Computed values

r²SCAN run on LaCuOTe in P4/nmm, (001) surface finished: surface formation energy = 0.7 J/m^2
r²SCAN+rVV10 run on orthorhombic SrCeO₃ finished: shear modulus G = 55 GPa, Young's modulus (Y) = 144 GPa
r²SCAN+U run on Cs2LiMnO4 in Cmc21 finished: enthalpy of formation = -1.9 eV atom⁻¹
HSE run on cadmium antimonide CdSb₂ in I4₁22, No. 98 finished: calculated bandgap energy = 0.4 eV
r²SCAN+rVV10 run on Mg2Pd in Fd-3m finished: plasma energy along the a direction = 4.32 eV, ω_p (E ∥ b) = 4.32 eV, unscreened plasma frequency along c = 4.32 eV, largest plasma energy ħω_p along any direction = 4.32 eV
r²SCAN run on CdInPS in Pmn2₁, No. 31 finished: enthalpy of formation = -0.6 eV atom⁻¹
Boltzmann equation in PET-OMat, on a structure that the potential relaxed and DFT didn't run on yttrium copper chromium oxide YCu₃Cr₄O₁₂ in Im3̄, No. 204, temperature: 300 finished: avg. phonon linewidth/frequency (300 K, BTE, ML potential) = 2.30 %, coherence (tunnelling) conductivity normalised to total κ_L at 300 K (BTE, MLIP force constants) = 10.15 %, τ_4ph⁻¹/τ_tot⁻¹ for heat-carrying phonons at T = 300 K (machine-learned potential, Boltzmann equation) = 7.7 %, κ-weighted median phonon MFP (MLIP, BTE, 300 K) = 39.5 nm
r²SCAN run on Ti-Ta-Mo compound TiTa₂Mo in Immm, No. 71, (112) face finished: work function = 4.7 eV
Boltzmann equation in r²SCAN run on zinc telluride ZnTe in F4̄3m, No. 216, temperature: 300 finished: orientationally averaged κ_lat at 300 K from r2SCAN = 19.2 W/m-K, lattice thermal conductivity along the least conductive direction at 300 K (BTE, r2SCAN) = 19.19 W/m-K, ratio of κ_L in the most conductive direction to that in the least conductive at 300 K (Boltzmann transport, r²SCAN) = 1.00, average relative linewidth ⟨Γ/ω⟩ at 300 K from the r2SCAN phonon Boltzmann equation = 1.01 %, proportion of κ_L due to wave-like phonon tunnelling at 300 K (Boltzmann equation, r2SCAN) = 0.66 %; vs experimental value: thermal conductivity = 0.18 W/(cm K) (cubic, 300 K)
Ziman's formula (on r²SCAN's electron-phonon coupling, with PBEsol's spin-orbit correction) run on tantalum aluminum germanide TaAlGe in Fdd2, No. 43 finished: r2SCAN phonon-limited temperature coefficient of resistivity α at 300 K with any correction for spin-orbit coupling = 0.366 % per K
r²SCAN run on thallium oxide Tl₃O₄ in Fd3̄m, No. 227 finished: enthalpy of formation = -0.7 eV atom⁻¹
r²SCAN+rVV10, from the optical spectrum run on RaZnBi2 in I4/mmm finished: intraband plasma frequency = 3.75 eV
DFT-LDA run on hafnium tantalum carbide Hf₂Ta₂C₃ in R3̄m, No. 166, (101̄7) face finished: surface formation energy = 2.4 J/m^2
Boltzmann equation in the hybrid HSE06, with Cr's mass set to 300 run on orthorhombic CrVO₄, temperature: 300, grain: 50, mass of: Cr, mass: 300.0 finished: mean relative phonon linewidth at 300 K (BTE, HSE06, one element's mass changed) = 1.05 %, relative coherence contribution to the lattice thermal conductivity at 300 K (BTE, HSE06, mass of one element modified) = 0.58 %, Γ_4ph/Γ_total of heat-carrying modes (300 K, BTE, HSE06, modified mass for one element) = 3.0 %, 50% heat accumulation mean free path Λ_50 at 300 K from the Boltzmann transport equation (HSE06, mass substitution on one element) = 274.7 nm
r²SCAN run on BSb in F4̄3m, No. 216 finished: calculated minimum vertical gap between the valence and conduction bands = 2.85 eV, bandgap calculated with spin–orbit coupling (SOC) = 0.77 eV
r²SCAN run on Ba₃As₂P in P6̄2m, No. 189 finished: density ρ = 4.64 g/cc, decomposition energy (negative if stable) = 2 meV/atom, crystal binding energy relative to isolated atoms = 3.82 eV atom⁻¹